Calculated properties

Task: estimate the r2SCAN meta-GGA result for N hopping between interstitial positions in vanadium metal (space group Im-3m) (at the highest-energy saddle point for 3D diffusion, N coordinated by 4 V) (remark: run without spin, though r2SCAN would give the crystal moments).
Answer: closest N-V contact 1.91 Å, N offset from the nearest ideal V position 1.67 Å and jump length of N 1.49 Å